Simulation summary

Ni2Si (space group Pnma), Re on Si's site, rich limits set by the pure elements or spontaneous vacancies, ignoring other compounds / RPBE on r²SCAN geometries (remark: not checked against measurements) / solution energy (Ni-rich, Re from bulk Re): 1.64 eV / solution energy (Si-rich, Re from bulk Re): 3.18 eV
cubic HfC (hafnium carbide) (space group Fm-3m, no. 225), Zn dopant on a C site (Zn_C) / RPBE on r²SCAN geometries (remark: not checked against measurements) / solution energy (against bulk Zn and diamond): 3.71 eV
hexagonal TiB2 (titanium diboride) (space group P6/mmm, no. 191), Mn dopant on a B site (Mn_B), rich limits set by the pure elements or spontaneous vacancies, ignoring other compounds / DFT-r2SCAN (remark: not checked against measurements; may not be converged with the cell's size) / solution energy (Ti-rich, Mn from bulk Mn): 4.44 eV / solution energy (B-rich, Mn from bulk Mn): 6.12 eV
hexagonal TaN (tantalum nitride) (space group P-62m, no. 189), Be dopant on a N site (Be_N) / optB86b-vdW on r²SCAN geometries (remark: not checked against measurements; may not be converged with the cell's size) / solution energy (against bulk Be and N2): 5.17 eV